We ran r²SCAN+rVV10 on wz-GaN:Be,Ge with 4.17% Be and 4.17% Ge as percentages of all cation sites (relaxed lattice parameters and positions (zero stress), one Ga₄₄Be₂Ge₂N₄₈ SQS, no configurational averaging) and found that its mean Born effective charge of Ga (perpendicular to c) is 2.63 e, its mean Born effective charge of Ga (along c) is 2.76 e, its mean Born effective charge of Be (perpendicular to c) is 1.86 e, its mean Born effective charge of Be (along c) is 1.95 e, its mean Born effective charge of Ge (perpendicular to c) is 3.06 e and its mean Born effective charge of Ge (along c) is 3.17 e. We ran r²SCAN+rVV10 on hexagonal wurtzite GaN with 2.08% anion-site P doping (no applied stress or strain, modeled with a Ga₄₈PN₄₇ cell) and found that its mean Born effective charge of Ga (perpendicular to c) is 2.63 e, its mean Born effective charge of Ga (along c) is 2.77 e, its mean Born effective charge of N (perpendicular to c) is -2.66 e, its mean Born effective charge of N (along c) is -2.79 e, its mean Born effective charge of P (perpendicular to c) is -1.54 e and its mean Born effective charge of P (along c) is -1.74 e.